Simulation summary

With DFT (r2SCAN), we obtain for Al₉Cu₄Ni₂ (space group P3̄m1, trigonal) a calculated energy gap of 0.00 eV.

With BEEF-vdW, we obtain for argyrodite Li₆PO₅Cl a calculated energy gap of 5.59 eV.

With hybrid DFT (HSE06), we obtain for GaFeRbF₆ (space group P312, trigonal) ([0001]–[11̄00] shear strain: +1.2%) (remark: doubtful: the cells may differ in a second way, such as a distortion that only some of them made, so their differences needn't come from the stated change) a calculated energy gap of 3.56 eV.

With hybrid DFT (HSE06), we obtain for Yb₂O₂S (space group P3̄m1, trigonal) (P = 6 GPa) (remark: 4f levels left out) a calculated energy gap of 4.28 eV.

Calculations on MnPd2Al4 (space group R-3m) (spins ferromagnetic) with DFT-PBEsol yield a calculated energy gap of 0.00 eV.

With hybrid DFT (HSE06), we obtain for TaHf₃SiGe (space group Aem2, orthorhombic) a calculated energy gap of 0.00 eV.

With DFT-PBEsol, we obtain for Al₄V₂Y (space group I4/mmm, tetragonal) (in the unit cell of YTi₂Al₄) a calculated energy gap of 0.00 eV.

Calculations on Ni₂RhW (space group I4/mmm, tetragonal) with AM05 yield a calculated energy gap of 0.00 eV.